Calculated properties

Q: What does r2SCAN give for amorphous InGaZnO4 (cooled at 3 K/ps) (remark: a learned potential made the glass)?
A: The mean indium–oxygen bond length is 2.182 Å, the mean gallium–oxygen bond length is 1.888 Å, the mean zinc–oxygen bond length is 2.015 Å, the ⟨CN⟩ of In is 5.54, the ⟨CN⟩ of Ga is 4.32 and the ⟨CN⟩ of Zn is 4.23.

Task: estimate the rev-vdW-DF2 result for solid In(OtBu)3(C2H7N) (C2H7N has SMILES CNC) (molecular crystal, space group P21/c, 4 formula units per primitive cell, hypothetical packing copied from the Ga analogue, an ordered model of a disordered crystal) (remark: the real compound may be bridged, and far less volatile).
Answer: mean distance between bonded indium and oxygen atoms 2.054 Å, mean distance between bonded indium and nitrogen atoms 2.254 Å, shortest intermolecular O···H distance 1.81 Å, shortest intermolecular O···N distance 2.85 Å, shortest H···H contact between neighboring molecules 2.16 Å and shortest intermolecular In···N distance 4.16 Å

Q: What does r2SCAN give for In-Ga-Sn-O in the amorphous phase, cation composition In:Ga:Sn = 4:1:1 (remark: a learned potential made the glass; not checked against measurements)?
A: The mean indium–oxygen bond length is 2.192 Å, the mean gallium–oxygen bond length is 1.914 Å, the mean tin–oxygen bond length is 2.087 Å, the ⟨CN⟩ of In is 5.61, the ⟨CN⟩ of Ga is 4.60 and the ⟨CN⟩ of Sn is 5.92.

Task: estimate the r2SCAN result for non-crystalline In-Sn oxide with In and Sn in a 5:1 molar ratio (remark: a learned potential made the glass; not checked against measurements).
Answer: mean indium–oxygen bond length 2.195 Å, mean tin–oxygen bond length 2.079 Å, ⟨CN⟩ of In 5.67, ⟨CN⟩ of Sn 5.77 and ⟨CN⟩ of O 3.59